With r2SCAN+U, we obtain for LuUO₄ (R3̄m, No. 166) a formation energy of -3.74 eV per atom.